DFT results

low-density amorphous structure of InGaZnO4 at 4.75 grams per cubic centimetre, O atom (bonded to 2 In, 1 Ga and 1 Zn; to 2 In and 1 Ga without the defect; 3.58 Å from the defect) at interstitial H (charge +1; as a hydroxyl; nearest metals In at 2.6 Å, In at 2.7 Å, Zn at 3.0 Å, Zn at 3.6 Å and Zn at 3.8 Å) by DFT-r2SCAN (remark: such values missed their lab check; a learned potential made the glass) -> C_Q (e²qQ/h) of ¹⁷O -3.80 MHz, quadrupolar asymmetry 0.45
bulk GaAs (F-43m) in which 3.7% of the arsenic sites are occupied by carbon (impurity density 8.1×10²⁰ cm⁻³), neutral dopants arranged periodically, fixed undoped r2SCAN cell, without spin-orbit interaction by DFT-r2SCAN (remark: not checked against measurements) -> number of mobile holes per impurity atom 1
OH-terminated amorphous SiO2 (4.1 OH nm⁻²), reaction Ru(tmm)(CO)3 → Ru(tmm)(CO)2* + CO (Ru(tmm)(CO)3 = tricarbonyl(trimethylenemethane)ruthenium) at a full inhibitor layer of benzotriazole (bound by benzotriazole + OH* → C6H4N3* + H2O; 2.1 per nm²), less one molecule per cell,, 1.45 nm² slab cell, gas phase at 10 Pa by transition-state theory on HSE06-D3(BJ)//r2SCAN+rVV10 (remark: not checked against measurements; a lower path may exist; from a constrained structure, not a true saddle; one patch of a glass that a learned potential made; the reference layer relaxed to a lower form; the slab has a lower form; with estimated vibrations) -> lg(r_net / s⁻¹) per site, competing pathways excluded, T = 150 °C -19.3, lg(r_net / s⁻¹) per site, competing pathways excluded, T = 250 °C -15.9, lg(r_net / s⁻¹) per site, competing pathways excluded, T = 350 °C -13.6
O at the Σ5 (001) twist grain boundary in fcc Ir, one solute atom per 0.74 nm² by DFT-PBEsol (remark: only its sign in r2SCAN was checked against measurements) -> solute-induced change in the work of separation per solute atom in the Rice-Wang model, solute staying where cleavage leaves it (negative = embrittling) -2.05 eV